| Crystal | Symmetry | Case | Theory | Result |
|---|---|---|---|---|
| CGe₂Si₅ | #156 | applied [112̄0]–[11̄00] shear of +0.75% | PBEsol | lowest Γ-point phonon frequency excluding acoustic modes (imaginary reported as negative) 68.68 1/cm |
| NaLiBe2Sb2 | P-3m1 | - | PBEsol | directionally averaged hole effective mass (harmonic mean) 0.298 m0; G_Hill 24.55 GPa; Hill-averaged Young's modulus 60.74 GPa; stiffness matrix element C11 122.5 GPa; stiffness matrix element C12 23.46 GPa |